D0a NbPt3, (100) facet, 9.1 Å thick | HSE06 | average DOS within approximately ±0.2 eV of the Fermi level 0.448 states/eV per atom
Pt-Au compound Pt2Au (I4/mmm), (110) facet, 4.0 Å thick | PBEsol | average DOS within approximately ±0.2 eV of the Fermi level 1.798 states/eV per atom
La6IrSn2 (P-62m), (10-10) surface, 7.3 Å film | HSE06 | average DOS within approximately ±0.2 eV of the Fermi level 0.825 states/eV per atom
NaCl-type CeO | PBEsol | average DOS within approximately ±0.2 eV of the Fermi level 1.434 states/eV per atom | mean Fermi speed 1.732 10⁵ m/s
zirconium vanadium selenide ZrVSe4 (P2/m) | HISS | average DOS within approximately ±0.2 eV of the Fermi level 0.316 states/eV per atom | spin polarisation near the Fermi level 43.25 % | largest local magnetic moment (spin contribution) 1.899 μ_B
platinum nickel silicide PtNi2Si4 (R-3m) | SCAN+rVV10 | average DOS within approximately ±0.2 eV of the Fermi level 0.255 states/eV per atom
Mg-La-Cu-Ga compound MgLaCu2Ga2 (P-3m1), (11-20) facet, 8.5 Å thick | SG4 | average DOS within approximately ±0.2 eV of the Fermi level 0.742 states/eV per atom
Sr-Au-Cu compound SrAu2Cu (R-3m), (10-10) facet, 7.7 Å thick | TASK (remark: doubtful) | average DOS within approximately ±0.2 eV of the Fermi level 0.232 states/eV per atom